formula; system; functional; remark; result
amorphous SiO2 with a methylated surface, used as a model of SiOCH, having 2.8 Si-CH3 and 1.4 OH per square nanometer; reaction O-H* + MoCl5 → O-MoCl4* + HCl, 1.45 nm² periodic slab, gas held at 10 Pa; transition-state theory on rev-vdW-DF2//r²SCAN+rVV10; "not checked against measurements; one patch of a glass that a learned potential made; the slab may have a lower form"; "Arrhenius activation energy of desorption of the gaseous product (250 °C) 0.19 eV; log10 of the rate constant of desorption of the gaseous product in s⁻¹ (250 °C) 12.2"
BF3 at the CH3-terminated Si(111) surface, one CH3 per topmost Si; coverage 0.87 × 10¹⁴ cm⁻², molecular state; r²SCAN+rVV10; at best metastable, as a reacted form is lower in r2SCAN+rVV10; "net Bader charge on the adsorbate -0.03 e; vacuum level shift on adsorption 0.08 eV"
step in which adsorbed C2H5 and adsorbed O react to give adsorbed CH3CH and adsorbed OH on Ru(10-15); -; rev-vdW-DF2; not checked against measurements; reaction energy (each species adsorbed separately) 0.17 eV
Ruddlesden-Popper Sr3Ti2O7 with 1 K for Sr and 1 Ta for Ti in 2 formula units; lowest arrangement found, stress-free, space group Amm2, the ideal Ruddlesden-Popper cell's axes a ≤ b; DFT (PBEsol); "not checked against measurements; its symmetry isn't settled; includes local shifts around the defects"; "mean polar displacement of Ti along a 0.000 Å; mean polar displacement of Ti along b 0.000 Å; mean polar displacement of Ti along c 0.020 Å"
the reaction Rh(CH3C(CH2)CH3)F5* → RhF5* + CH3C(CH2)CH3* on Al/Rh-terminated RhAl(110); -; harmonic transition-state theory on optB88-vdW//rev-vdW-DF2; "the same calculation in rev-vdW-DF2 missed its lab check on barriers; only an estimate, as no saddle converged"; "log10 of the forward rate constant in s⁻¹ (200 °C) 9.7; log10 of the forward rate constant in s⁻¹ (300 °C) 10.4; log10 of the forward rate constant in s⁻¹ (400 °C) 10.8; log10 of the backward rate constant in s⁻¹ (300 °C, per site at unit coverages) 1.7"
F segregated to the coincidence interface between Rh(111) and Ti(0001); area per solute 1.00 nm², surface cell ratio 16:13, relative rotation 13.9°, residual Ti strain 1.6% / 1.6%; DFT (PBEsol); "the same calculation in r2SCAN missed its lab check; an idealized interface, with no sites tried inside the Ti; a lower structure may exist; the conductor would break within itself first"; Rice-Wang change in the work of separation per solute atom (negative if embrittling) (solute on the Ti fracture surface) -2.33 eV
Na + Tl system (two neutral atoms in free space); pair energy minus the sum of the isolated-atom energies, lowest state found; scalar-relativistic MP2; "not checked against measurements; lacks spin-orbit coupling, which matters here"; "interaction energy (2.6 Å apart) -0.182 eV; interaction energy (2.8 Å apart) -0.473 eV"
amorphous In-Ga-Zn oxide (In:Ga:Zn = 2:3:1); "In atom (bonded to 6 O; 3.78 Å from the defect) at interstitial H (charge -1; as H on metal; nearest metals In at 1.8 Å, Ga at 1.8 Å, Zn at 2.8 Å, Ga at 3.0 Å and In at 3.1 Å)"; LAK on r²SCAN geometries; "such values missed their lab check, which had only other elements; a learned potential made the glass; usually not the lowest form at this charge"; quadrupole coupling C_Q of ¹¹⁵In 189 MHz
TiO2 in non-crystalline form; reaction Ti-O + H2O → Ti-OH + H-O of one molecule with one Ti-O bond, attack at the Ti of one TiO6 unit, 2.02 Å bond taken as typical, leaving O shared by 3 Ti at 101° and 138° to this bond; rev-vdW-DF2 on r²SCAN+rVV10 geometries; "the same calculation in r2SCAN+rVV10 missed its lab check on reaction energies; a learned potential made the glass; other bonds change too; the search is unsure in glasses with a metal; the attacked bond doesn't fully break"; reaction energy (from the free gas and the empty glass, negative if favourable) 0.81 eV
the aqueous cleavage of the Ge-Si bond of Ge(SiH3)(OH)2-SiH3 (a cluster model of SiGe) by two HF; 3 further explicit waters, etchant at 1 mol/L, its parts already together, direct path with no adduct; ωB97M-V/C-PCM//B3LYP-D4; "this method missed its lab check; ωB97M-V's barriers for Ge and SiGe are far above those from measured etch rates"; "Gibbs energy barrier at 25 °C (largest rise from the reactants or any minimum reached first) 162.3 kJ/mol; log10 of the Eyring rate per bond in s⁻¹ (25 °C, 1 mol/L of preassociated etchant) -15.6"
YF3(010); top Y atom (originally bonded to 8 F) carrying 3 H (the surface has 3 F fewer), 1.66 nm² cell; r²SCAN+rVV10; -; "Bader charge of the Y atom 2.27 e; total Bader charge of the ligands -1.98 e; outward displacement of the Y atom -0.09 Å; length of the Y atom's shortest bond to the surface 2.24 Å; number of the Y atom's remaining bonds to the surface 5"
gaseous CH3CH2CH2N(CH3)CH3; 10 Pa diluted in 100 Pa N2; unimolecular rate theory on PBE0-D3(BJ); the same calculation in ωB97M-V missed its lab check on main-group rates; "log10 of an upper bound on the total one-step unimolecular decomposition rate in s⁻¹ (100 °C) -22.7; log10 of an upper bound on the total one-step unimolecular decomposition rate in s⁻¹ (200 °C) -13.5; log10 of an upper bound on the total one-step unimolecular decomposition rate in s⁻¹ (300 °C) -7.5; log10 of an upper bound on the total one-step unimolecular decomposition rate in s⁻¹ (400 °C) -3.3; temperature at which an upper bound on the total one-step unimolecular decomposition rate reaches 0.01 s⁻¹ 440 °C"